Computed values

HSE06 gives Ba2O6TeTi (R3) a computed band gap of 3.58 eV.